At the r²SCAN on r²SCAN+rVV10 geometries level, a surface Zn atom (bonded to 3 O; 1.6 Å below the adsorbate-free surface's top heavy atom; one of 2 alike) beside intact adsorbed aniline on (0001)-oriented wurtzite-phase ZnO, surface-hydroxylated to 5.6 bridging OH groups/nm² (adsorbate coverage of 0.92 per nm²) (remark: the slab has an unscreened polarization field; a bond of the surface opens) shows an initial-state Bader charge of Zn (no core hole) of 1.22 e and a Zn Bader charge (core-hole state, incl. hole charge) of 1.78 e. At the DFT-r2SCAN level, Zn on In's site in InGaZnO4 in P2/m (Ga and Zn ordered in rows, charge -1, on the In site with 6 O at 2.15 to 2.21 Å, atom: Zn with 6 O at 2.09 to 2.22 Å, part of the defect) shows a ground-state partial charge on zinc from Bader analysis of 1.36 e and a Zn Bader charge variation ΔQ with respect to the perfect lattice of 0.03 e. At the DFT-r2SCAN level, a single interstitial Zn atom in a-CaMgSi₂O₆ (defect charge 0, energetically preferred site of each cell, arithmetic mean over cells) (remark: a learned potential made the glass) shows a Zn Bader charge of 0.10 e and a total spin magnetic moment of 0 μ_B. At the DFT-r2SCAN level, Zn_Pt at the ISF on the (111) plane in cubic platinum (Pt) in Fm-3m shows a Bader charge of Zn at the site nearest the fault plane of 0.80 e, a shortest interatomic distance from Zn at the site adjacent to the fault plane (closest site) of 2.756 angstrom, a Bader charge on Zn in the bulk-like region far from the fault of 0.81 e, a distance between Zn and its closest neighboring atom, far from the fault of 2.747 angstrom and a relaxation volume far from the fault of -2.0 Å³. According to r²SCAN on r²SCAN+rVV10 geometries, a Zn atom (bonded to 2 C, and to 2 Ru of the surface) of intact adsorbed ZnMe2 on clean RuAl(110) (adsorbate coverage of 1.00 per nm²) (remark: at best metastable, as a reacted form is lower) has an initial-state Bader charge of Zn (no core hole) of 0.61 e, a Zn Bader charge (core-hole state, incl. hole charge) of 0.99 e and an adsorbate Bader electron gain in the core-hole state (overstates charge transfer) of 0.67. According to r²SCAN on r²SCAN+rVV10 geometries, a Zn atom (in CH3Zn; bonded to C, and to 3 Ru of the surface) of reacted ZnMe2 (split into CH3Zn (on Ru) and CH3 (on Ru)) on bare Ru(0001) surface (adsorbate coverage of 0.99 per nm²) (remark: other products may be lower) has an initial-state Bader charge of Zn (no core hole) of 0.50 e, a Zn Bader charge (core-hole state, incl. hole charge) of 0.77 e and an adsorbate Bader electron gain in the core-hole state (overstates charge transfer) of 0.77. According to r²SCAN+rVV10, one Zn atom on free-standing monolayer 1H-WS2 with two neighbouring empty S columns (where it lands) has a Zn Bader charge of 0.32 e, a Hirshfeld atomic spin moment, Zn of 0.00 μ_B, a total spin magnetic moment of 0 μ_B and a r_min(Zn–W) of 2.55 angstrom. At the DFT-r2SCAN level, a single interstitial Zn atom in a-Ta₃₆Si₁₄N₅₀ (largest-void insertion with ionic relaxation, mean of the per-site values) (remark: a learned potential made the glass) shows a QTAIM charge of Zn at the equilibrium position of 0.80 e, a QTAIM atomic volume of Zn at the equilibrium position of 11.7 Å³, a m_Zn at the local minimum of 0.0 μ_B and a distance from Zn to its nearest neighbor at rest of 2.01 angstrom. According to r²SCAN on r²SCAN+rVV10 geometries, a Zn atom (in CH3Zn; bonded to C, and to Si of the surface) of reacted ZnMe2 (split into CH3Zn (on Si) and CH3 (on Si)) on H-terminated Si(100)-(2×1) (one H per dimer atom) (adsorbate coverage of 0.85 per nm²) (remark: other products may be lower) has an initial-state Bader charge of Zn (no core hole) of 0.52 e, a Zn Bader charge (core-hole state, incl. hole charge) of 0.85 e and an adsorbate Bader electron gain in the core-hole state (overstates charge transfer) of 0.54. According to DFT-r2SCAN, an excess Zn atom dissolved in OSG (SiCOH) with 1 methyl : 3 Si (defect charge +1, energetically preferred site of each cell, arithmetic mean over cells) (remark: the glass is a bond-switching model) has a Zn Bader charge of 0.80 e and a total spin magnetic moment of 1 μ_B. According to r²SCAN on r²SCAN+rVV10 geometries, a Zn atom (in C2H5Zn; bonded to C, and to As of the surface) of reacted ZnEt2 (split into C2H5Zn (on As) and C2H5 (on Ga)) on clean GaAs(110) (adsorbate coverage of 0.74 per nm²) (remark: other products may be lower) has an initial-state Bader charge of Zn (no core hole) of 0.64 e, a Zn Bader charge (core-hole state, incl. hole charge) of 1.02 e and an adsorbate Bader electron gain in the core-hole state (overstates charge transfer) of 0.45. According to rev-vdW-DF2, lone zinc adatom on suspended monolayer 1H-TaS₂ with a tantalum monovacancy (at the site where it adsorbs) has a Zn Bader charge of 0.77 e, a Hirshfeld atomic spin moment, Zn of 0.00 μ_B, a total spin magnetic moment of 0 μ_B and a r_min(Zn–S) of 2.19 angstrom. According to DFT-r2SCAN, an extra Zn atom in organosilicate low-k glass (SiCOH) with one methyl group bonded to each Si (0 charge state, average over supercells) (remark: the glass is a bond-switching model) has a Bader charge of Zn at the start of migration of 0.33 e, a total magnetic moment in the initial state of migration of 0 μ_B, a nearest-neighbour distance of Zn in the initial state of migration of 2.42 angstrom and an E_strain of the glass (initial state of migration) of 1.65 eV. According to DFT-r2SCAN, a single interstitial Zn atom in a-SiO₂ (defect charge +1, energetically preferred site of each cell, arithmetic mean over cells) (remark: a learned potential made the glass) has a Zn Bader charge of 0.82 e and a total spin magnetic moment of 1 μ_B. At the DFT-r2SCAN level, a single interstitial Zn atom in a-ZrO₂ (+2 charge state, average over supercells) (remark: a learned potential made the glass) shows a Bader charge of Zn at the migration saddle point of 1.26 e, a total magnetisation at the diffusion saddle point of 0 μ_B, a NN distance of Zn (migration transition state, TS) of 1.81 angstrom and an E_strain(TS) of the amorphous host, migration of 3.61 eV. According to r²SCAN+rVV10, one Zn atom on suspended graphene bearing a triple-vacancy defect (at the site where it adsorbs) has a Zn Bader charge of 0.94 e, a Hirshfeld atomic spin moment, Zn of 0.23 μ_B, a total spin magnetic moment of 2 μ_B and a r_min(Zn–C) of 1.88 angstrom.